Calculations on the reaction pyridine → C5H4N* + H* (by C-H scission) on native copper oxide modeled as Cu$_{2}$O(100) with 5.6 bridging OH nm⁻² (lateral cell area 1.43 nm², under 10 Pa of gas) with transition-state theory on HSE06-D3(BJ)//r2SCAN+rVV10 (remark: r2SCAN+rVV10 missed its lab check on sticking probabilities) yield an Arrhenius activation energy at 250 °C, relative to the adsorbed state of 1.59 eV, a lg(k/s⁻¹) for the reaction starting from the adsorbed state, 250 °C of -2.6, a decadic logarithm of the reverse reaction rate constant, k in s⁻¹, at 250 °C of 1.3 and a log10(forward TOF / s⁻¹) at 250 °C, without the back reaction of -7.8.
With r2SCAN + T-matrix and Boltzmann transport, we obtain for P$_\text{N}$ in beta-trisilicon tetranitride (6h N site, charge +1, 1 unpaired electron, no free-carrier scattering, 1e20 defects/cm³, averaged over directions) (remark: this method missed its lab check on dopants that give free carriers; the defect's scattering is probably a little low; leaves out scattering by the defect's spin or reorientation; this method makes the pure crystal's conductivity far too high) a lattice thermal conductivity (T = 300 K, boundary mean free path Λ$_{b}$ = 20 nm) of 17.9 W/(m K), a lattice thermal conductivity (T = 300 K, boundary mean free path Λ$_{b}$ = 100 nm) of 33.3 W/(m K) and a lattice thermal conductivity (T = 300 K, boundary mean free path Λ$_{b}$ = 1000 nm) of 51.4 W/(m K).
With transition-state theory on r2SCAN+rVV10, we obtain for bis(tert-butylimido)bis(dimethylamido)molybdenum adsorbed on a full inhibitor layer of bis(dimethylamino)dimethylsilane (bound by SiMe2(NMe2)2 → SiC4H12N* + C2H6N*; 1.3 per nm²), less one molecule per cell, on pristine W(110) (1.48 nm² of surface per supercell) (remark: not checked against measurements; with estimated vibrations) an Arrhenius desorption activation energy of the intact molecule at 250 °C of 1.01 eV, a log₁₀ of the Arrhenius prefactor for desorption of the intact molecule, in s⁻¹, at 250 °C of 19.7, a log10 of the rate coefficient for molecular desorption in s⁻¹ at 150 °C of 7.6, a log10 of the rate coefficient for molecular desorption in s⁻¹ at 250 °C of 10.0 and a log10 of the rate coefficient for molecular desorption in s⁻¹ at 350 °C of 11.5.
With transition-state theory on optB88-vdW//r2SCAN+rVV10, we obtain for TiCl4 adsorbed on a full inhibitor layer of butanethiol (bound by BuSH → C4H9S* + ½ H2; 5.6 per nm²), less one molecule per cell, on bare TiN(100) (1.78 nm² cell, gas at 10 Pa) (remark: not checked against measurements; its electronic state is in doubt; the reference layer relaxed to a lower form; with estimated vibrations) a log10 of the equilibrium site occupancy (fraction of sites) by the intact molecule at 250 °C, neglecting reactions of -7.5.
Calculations on an H atom (neighbours Ga at 1.59 Å (which has 3 O), Ga at 1.98 Å (3 O); nearest O at 2.44 and 2.67 Å) at an O vacancy holding one H (charge 0; as H on metal; the missing O was bonded to 3 Ga and 1 Zn; nearest metals Ga at 1.6 Å, Ga at 1.9 Å, Ga at 2.3 Å, Zn at 2.7 Å and Ga at 3.4 Å) in a-Ga-Zn-O (cation ratio Ga:Zn = 5:1) with HSE06 on r2SCAN geometries (remark: not checked against measurements; a learned potential made the glass; this form is never the stable one in HSE06) yield an isotropic ¹H HFCC of 68.6 MHz, an A$_{min}$(¹H) (hyperfine principal value of smallest magnitude) of 58.9 MHz, a ¹H A-tensor principal value (middle by absolute value) of 60.4 MHz and a ¹H hyperfine coupling tensor principal component (largest in magnitude) of 86.4 MHz.
Calculations on MoO2Cl2 adsorbed on pristine Ir(111) (1.02 nm² of surface per supercell) with r2SCAN+rVV10 (remark: the adsorbed molecule has a nearly broken bond) yield a molecular adsorption energy, E(surface + molecule) − E(surface) − E(molecule) of -2.33 eV.
With DFT (r2SCAN), we obtain for molecular N$_{2}$ trapped interstitially in an amorphous In/Ga/Zn oxide, In:Ga:Zn = 3:1:1 (next to a void, where at charge 0 it settles as molecular N$_{2}$, both N atoms lacking metal bonds, Fermi level at the bottom of the conduction band, N$_{2}$ gas as the reference state) (remark: a learned potential made the glass; not checked against measurements; without dispersion; one site in one model) a formation energy in charge state 0 of 0.55 eV.
Calculations on tetragonal (P42/nmc) Hf$_{0.5}$Zr$_{0.5}$O$_{2}$ co-doped with Al on 6.25% and Y on 6.25% of the cation sites, with compensating vacancies on 3.12% of the O sites (zero stress, one Hf$_{14}$Zr$_{14}$Al$_{2}$Y$_{2}$O$_{62}$ special quasirandom structure (SQS)) with DFT (r2SCAN) (remark: the same calculation in r2SCAN+rVV10 missed its lab check; the tetragonal cell is distorted, and is tetragonal only on average) yield an ε$_{r}$^S (static, mean) of 27.6, a minimum principal static dielectric constant (clamped, constant strain) of 24.0, an intermediate principal static dielectric constant (strain-clamped) of 27.5 and a largest principal static dielectric constant at fixed strain of 31.4.
With HSE06 on r2SCAN geometries, we obtain for a Zn atom (bonded to 4 O; 2.59 Å from the defect) at interstitial H (charge -1; as a hydroxyl; nearest metals In at 2.4 Å, Zn at 2.5 Å, In at 2.6 Å, Zn at 2.6 Å and Ga at 3.5 Å) in non-crystalline In–Ga–Zn oxide with [In]:[Ga]:[Zn] = 1:1:4 (remark: such values missed their lab check; a learned potential made the glass; it may ionize in a larger cell; metals trap two of the electrons, and in HSE06 such forms are almost never as stable as charge +1) a ⁶⁷Zn NQCC (C_Q) of -30.0 MHz.
With r2SCAN+rVV10, we obtain for an O atom (bonded to C, and to 3 Mo of the surface) of intact adsorbed acetic acid on bare Mo(110) surface (0.89 nm⁻² coverage) an O–C bond length of 1.45 Å, a minimum adsorbate–substrate bond length d(O–Mo) of 2.13 Å, a maximum O–Mo bond distance to the substrate of 2.33 Å and a vertical distance above the highest heavy atom of the adsorbate-free surface of 1.4 Å.
With DFT (LDA), we obtain for wurtzite AlN in which Ca replaces 18.8% of the cations and 6.25% of the N sites are left vacant for charge compensation (zero stress, one Al$_{39}$Ca$_{9}$N$_{45}$ special quasirandom structure (SQS)) (remark: not checked against measurements) a cell parameter a of 3.219 Å and a unit-cell dimension along the c axis of 4.930 Å.
With scalar-relativistic r2SCAN, we obtain for an isolated pair of neutral Ni and Bi atoms (lowest electronic state found, relative to the separate atoms) (remark: not checked against measurements) an interatomic potential at 0.35 Å of 8185.1 eV, an interatomic potential at 0.4 Å of 5618.2 eV, an interatomic potential at 0.45 Å of 3981.7 eV, an interatomic potential at 0.5 Å of 2867.0 eV, an interatomic potential at 0.6 Å of 1517.7 eV and an interatomic potential at 0.7 Å of 849.1 eV.
With DFT (PBEsol), we obtain for randomly placed P atoms on Si sites in TiSi2 (Fddd) (11.9 per 100 lattice sites, or 18% of the Si sites) a typical nearest-neighbor distance d(P–P) of 2.89 Å, a typical distance d(P–Ti) to the closest Ti atom of 2.49 Å, a typical distance d(P–Si) to the closest Si atom of 2.48 Å, a typical nearest-neighbor distance d(Ti–Ti) of 3.12 Å, a typical distance d(Ti–Si) to the closest Si atom of 2.53 Å and a typical nearest-neighbor distance d(Si–Si) of 2.48 Å.
Calculations on the gas-phase reaction Ir(allyl)(C2H4)2 + H2 → IrH(C2H4)2 + propene with PBE0-D3(BJ) (remark: not checked against measurements) yield a reaction enthalpy at 298 K of 77.0 kJ/mol and a reaction entropy ΔS$_{r}$ (298 K, 1 bar) of 83 J/(mol K).
Calculations on the polar dissociation of an isolated WCl$_{4}$(NH$_{2}$) molecule to WCl$_{4}$⁺ and NH$_{2}$⁻ by electron impact with PBE0-D3(BJ)//ωB97X-D3(BJ) (remark: not checked against measurements) yield a thermochemical onset at 0 K of 10.64 eV.
Calculations on amorphous Mo$_{2}$C with one Mo atom replaced by Ir (mean value over the sites sampled) with DFT (r2SCAN) (remark: not checked against measurements; a learned potential made the glass; sites were chosen for an easy hop of the host's atom) yield a barrier to jump into a neighbouring Mo vacancy of 0.83 eV.
Calculations on the reaction CH3N(C)CH2CH2N(CH)CH3* → CH3N(C)CH2CH2N(C)CH3* + H* on Al/Co-terminated CoAl(110) with r2SCAN+rVV10//rev-vdW-DF2 (remark: the same calculation in rev-vdW-DF2 missed its lab check; no saddle was found on the path; the slab's lower magnetic state isn't used; the top lies below the separated reactants or products) yield a maximum energy along the proposed reaction path, relative to the adsorbed reactant of -0.15 eV.
Calculations on gaseous C2H4 (10 Pa in N$_{2}$ diluent (100 Pa)) with unimolecular rate theory on CCSD(T)//PBE0-D3(BJ) (remark: the same calculation in ωB97M-V missed its lab check on main-group rates; faster routes may be missing) yield an upper-limit log10 k$_{tot}$ (k$_{tot}$ in s⁻¹), single-step unimolecular dissociation, all channels, 100 °C of -48.8, an upper-limit log10 k$_{tot}$ (k$_{tot}$ in s⁻¹), single-step unimolecular dissociation, all channels, 200 °C of -35.4, an upper-limit log10 k$_{tot}$ (k$_{tot}$ in s⁻¹), single-step unimolecular dissociation, all channels, 300 °C of -26.7 and an upper-limit log10 k$_{tot}$ (k$_{tot}$ in s⁻¹), single-step unimolecular dissociation, all channels, 400 °C of -20.6.
Calculations on polar orthorhombic (Pca21) HfO$_{2}$ with Sc on 6.25% of the cation sites and compensating vacancies on 1.56% of the O sites ((111) growth plane, -2% biaxial strain, disorder represented by a single quasi-random Hf$_{30}$Sc$_{2}$O$_{63}$ supercell) with DFT (LDA) (remark: not checked against measurements) yield an ε$_{r}$^S (static, mean) of 20.1, an out-of-plane static dielectric constant at fixed strain of 20.9, an orientationally averaged ε$_{∞}$ of 5.14, a static relative permittivity ε$_{r}$ along the long axis a at constant strain of 17.9, an ε$_{22}$^S (static) of 21.4 and a static relative permittivity ε$_{r}$ along the polar c-axis at constant strain of 20.8.
With transition-state theory on optB88-vdW//r2SCAN+rVV10 (no better than guessing on published processes), we obtain for the initial uptake of trichloro(cyclopentadienyl)hafnium with no inhibitor on amorphous Si$_{3}$N$_{4}$ film surface (4.3 NH$_{2}$/nm² and 4.3 NH/nm²) against amorphous SiO$_{2}$ film surface (4.1 OH/nm²) (precursor partial pressure 10 Pa) (remark: r2SCAN+rVV10 missed its lab check on sticking probabilities; first steps on ideal surfaces, not a film's selectivity; one patch of a glass that a learned potential made; the slab has a lower form; this approach missed its lab check on selectivity; uptake on SiO2 may be too low) a log10 of the ratio of the uptake rate on Si$_{3}$N$_{4}$ to that on SiO$_{2}$ at 150 °C of -0.2, a log10 of the ratio of the uptake rate on Si$_{3}$N$_{4}$ to that on SiO$_{2}$ at 250 °C of -0.5 and a log10 of the ratio of the uptake rate on Si$_{3}$N$_{4}$ to that on SiO$_{2}$ at 350 °C of -0.6.
With r2SCAN-D4//ωB97X-D3(BJ), we obtain for the gas-phase dissociative ionization e⁻ + GeH2(PMe3) → GeH(PMe3)⁺ + H + 2 e⁻ (remark: not checked against measurements) a thermochemical onset at 0 K of 9.16 eV.
Calculations on the V$_\text{O}$-Cl$_\text{O}$ associate in alpha-aluminum(III) oxide (in the most stable geometry along its diffusion pathway) with DFT (r2SCAN) (remark: a rival form or path lies close; the pair may not be bound; not checked against measurements) yield a relaxation volume in charge state +3 with the Fermi level at the valence band maximum of 18.0 Å³ and a relaxation volume for q = +3, E$_{F}$ at the CBM of 41.8 Å³.
Calculations on the etch reaction MgO(s) + 2 H(Me2amd)(g) → Mg(Me2amd)2(g) + H2O(g) (Me2amd = N,N'-dimethylacetamidinate) of MgO (bulk) (Fm-3m) with RPBE//r2SCAN+rVV10 (remark: only r2SCAN+rVV10 has a lab check's verdict) yield an overall ΔE per removed atom of 1.37 eV.
Calculations on an O atom (in CO; bonded to C) of reacted W(CO)6 (split into C5O5W (on Co and Si) and CO (on Co)) on adsorbate-free (111) surface of CoSi$_{2}$ with Si/Co/Si as its top three atomic layers (0.91 nm⁻² coverage) with r2SCAN ΔSCF on r2SCAN+rVV10 geometries (remark: its lab check passed, but had no case like this; other products may be lower) yield an O 1s core-electron binding energy (CEBE) from E$_{F}$ on a scale anchored to one measured line of 531.94 eV.
With DFT (r2SCAN), we obtain for an O atom (bonded to 3 In and 1 Zn; to 2 In and 1 Zn without the defect; 3.71 Å from the defect) at an O vacancy (charge 0; the missing O was bonded to 4 In; nearest metals In at 2.1 Å, In at 2.2 Å, In at 2.6 Å, In at 2.7 Å and Zn at 3.3 Å) in amorphous In-Zn oxide (In:Zn = 5:1) (remark: not checked against measurements; a learned potential made the glass; the structure isn't a minimum in HSE06; with the core hole its sign may differ) an initial-state ΔBE(O 1s) vs. the O mean in the defect-free film of -0.20 eV and an O 1s binding energy shift without final-state effects, relative to the same atom in the absence of the defect of -0.01 eV.
Calculations on an O atom (bonded to 2 In and 1 Ga at 1.81 to 2.22 Å) in non-crystalline In–Ga–Zn oxide with [In]:[Ga]:[Zn] = 2:1:1 (quenched sample no. 4, free of defects) with LAK on r2SCAN geometries (remark: such values missed their lab check; a learned potential made the glass) yield an oxygen-17 quadrupolar coupling C_Q of 4.40 MHz.
Calculations on an O atom (bonded to 2 In and 1 Zn; 3.18 Å from the defect) at interstitial H (charge -1; as a hydroxyl; nearest metals Zn at 2.4 Å, Zn at 2.4 Å, Zn at 2.5 Å, Ga at 2.8 Å and In at 3.0 Å) in non-crystalline In–Ga–Zn oxide with [In]:[Ga]:[Zn] = 1:1:2 with HSE06 on r2SCAN geometries (remark: such values missed their lab check; a learned potential made the glass; it may ionize in a larger cell; metals trap two of the electrons, and in HSE06 such forms are almost never as stable as charge +1) yield an oxygen-17 quadrupolar coupling C_Q of 5.54 MHz.
With ωB97M-V//ωB97X-D3(BJ), we obtain for the gas-phase dissociation hfac⁺ (rearranged) → CF3C(O)CHCO⁺ + CF3 (parent molecule: the neutral radical of the hexafluoroacetylacetonato ligand) (remark: not checked against measurements; the ion is at best metastable) an energy of dissociation at 0 K of 1.24 eV.
With optB88-vdW//rev-vdW-DF2, we obtain for the reaction AlH(N(CH3)3)* → AlH* + N(CH3)3* on Pt(111) (remark: this method puts whole depositions too far uphill; a pose with a barely broken bond is lower) a ΔE$_{rxn}$ (species adsorbed separately) of -0.13 eV.
Calculations on tetragonal HfO$_{2}$ (P42/nmc) with cation sites 3.12% occupied by Si and O sites 1.56% vacant, uncompensated (zero stress, one Hf$_{31}$SiO$_{63}$ special quasirandom structure (SQS)) with DFT (r2SCAN) (remark: not checked against measurements; the tetragonal cell has distorted in this method) yield a shortest edge length of the pseudo-cubic unit cell of 5.050 Å, an intermediate pseudo-cubic cell parameter of 5.068 Å and a length of the longest pseudocubic cell edge of 5.203 Å.
Calculations on an intermediate in the gas-phase protonolysis reaction PtCl2(CO)2 + CH3OH → Pt(CH3O)Cl(CO)2 + HCl (singlet, whose only reacting bonds are the old H-O and the new Pt-O) with ωB97X-D3(BJ) yield an entropy minus the summed entropies of the isolated reactants, all at 1 bar and 298 K of -154.8 J/(mol K) and a Σq_Hirshfeld (atoms of reactant 1) of -0.13 e.
Calculations on wurtzite-structure Al$_{0.83}$Sc$_{0.17}$N with 12.5% of its cation sites occupied by La (fully relaxed, one Al$_{34}$Sc$_{8}$La$_{6}$N$_{48}$ SQS, uniform switching through the layered hexagonal (P6_3/mmc) structure) with r2SCAN+rVV10 (remark: this method missed its lab check; real films switch at far lower fields) yield an intrinsic coercive field for forward switching, from the steepest slope of the energy path of 24.7 MV/cm and a backward intrinsic coercive field (maximum-slope estimate from the switching path) of 31.0 MV/cm.